Calculated properties

Calculations on an adlayer of SiF on Si-terminated TiSi2(111) in the C54 phase (1.36 nm² cell) with RPBE//rev-vdW-DF2 (remark: not checked against measurements; the surface itself rearranges; at best metastable in rev-vdW-DF2; lies above a mixture of thinner and denser layers in rev-vdW-DF2; may be far too high, as forms that rebuild the surface were set aside) yield an adsorbate formation energy, averaged over all adsorbates at 4.4/nm², with respect to HF(g), SiH4(g) and H2(g) of -0.95 eV.

With r2SCAN+rVV10//rev-vdW-DF2, we obtain for an adlayer of MoCp on Mo(321) (1.11 nm² cell) (remark: not checked against measurements) a mean energy of formation per adsorbate from Mo(s), CH4(g) and H2(g) at 0.9 per nm² of 4.37 eV, a mean energy of formation per adsorbate from Mo(s), CH4(g) and H2(g) at 1.8 per nm² of 4.14 eV, a mean energy of formation per adsorbate from Mo(s), CH4(g) and H2(g) at 2.7 per nm² of 4.24 eV, a mean energy of formation per adsorbate from Mo(s), CH4(g) and H2(g) at 3.6 per nm² of 4.52 eV, a mean energy of formation per adsorbate from Mo(s), CH4(g) and H2(g) at 4.5 per nm² of 5.13 eV and a mean energy of formation per adsorbate from Mo(s), CH4(g) and H2(g) at 6.3 per nm² of 6.29 eV.

With optB88-vdW//rev-vdW-DF2, we obtain for an adlayer of atomic Mo on Si-terminated hexagonal MoSi2(10-11) (1.07 nm² cell) (remark: not checked against measurements; the surface itself rearranges; lies above a mixture of thinner and denser layers in rev-vdW-DF2; may be far too high, as forms that rebuild the surface were set aside) an E_f per adsorbate at 7.5 nm⁻² (average, referenced to bulk Mo) of 0.80 eV and an E_f per adsorbate at 9.4 nm⁻² (average, referenced to bulk Mo) of 0.72 eV.

Calculations on a C5H4C2H5 adsorbate layer on the ruthenium (0001) surface (1.59 nm² cell) with r2SCAN+rVV10//rev-vdW-DF2 (remark: not checked against measurements) yield a mean reaction energy per adsorbate for forming the adlayer from CH4(g) and H2(g), at 0.6 nm⁻² of 5.06 eV, a mean reaction energy per adsorbate for forming the adlayer from CH4(g) and H2(g), at 1.3 nm⁻² of 5.20 eV, a mean reaction energy per adsorbate for forming the adlayer from CH4(g) and H2(g), at 1.9 nm⁻² of 5.29 eV, a mean reaction energy per adsorbate for forming the adlayer from CH4(g) and H2(g), at 2.5 nm⁻² of 5.37 eV, a mean reaction energy per adsorbate for forming the adlayer from CH4(g) and H2(g), at 3.1 nm⁻² of 5.96 eV and a mean reaction energy per adsorbate for forming the adlayer from CH4(g) and H2(g), at 4.4 nm⁻² of 6.75 eV.

Calculations on Cl adlayer on the mixed Ni/Si-terminated NiSi(111) surface (1.16 nm² cell) with r2SCAN+rVV10//rev-vdW-DF2 (remark: not checked against measurements) yield a mean formation energy per adsorbate at 0.9 per nm², against Cl2(g) of -2.67 eV, a mean formation energy per adsorbate at 3.5 per nm², against Cl2(g) of -2.53 eV, a mean formation energy per adsorbate at 5.2 per nm², against Cl2(g) of -2.39 eV, a mean formation energy per adsorbate at 6.9 per nm², against Cl2(g) of -2.23 eV, a mean formation energy per adsorbate at 8.6 per nm², against Cl2(g) of -2.06 eV and a mean formation energy per adsorbate at 10.4 per nm², against Cl2(g) of -1.90 eV.